Computed values

β-TeO2 [Pbca] / r2SCAN+rVV10 / hole effective mass along the b axis: 0.80 m0 / a-axis hole mass m$_h$,a: 1.0 m0 / hole effective mass along the c axis: 2.1 m0
ZnInAlSe$_4$ (zinc indium aluminum selenide) [I$\bar{4}$] / r2SCAN+rVV10 / m$_h$* (ab plane): 0.68 m0 / hole effective mass along the c axis: 0.89 m0
MnSb$_4$O$_{12}$ [P1] / r2SCAN+U / m$_h$* (16° from a): 5.1 m0 / hole effective mass m$_h$* at 16° from the b* axis: 6.3 m0 / hole eff. mass (3° from c): 33 m0
Pb$_4$GeS$_5$ [I4] / r2SCAN+rVV10 / m$_h$* (ab plane): 0.22 m0 / hole effective mass along the c axis: 0.32 m0